Simulation summary

huntite-type HoAl3(BO3)4, Mg incorporated on the Ho sublattice
functional: r²SCAN with HSE06 band edges
remark: further charges may be stable
ZPL (e⁻ capture at q = 0): 6.14 eV
relaxation energy for electron capture in charge state 0: 1.33 eV
mean phonon energy ħω for electron capture at q = 0: 100 meV
lower bound on the Huang–Rhys factor S for electron capture in charge state 0: 13.3
classical electron capture barrier ΔE_b (initial charge 0): 4.34 eV
peak emission energy E_em for electron capture at charge 0 (if radiative): 4.81 eV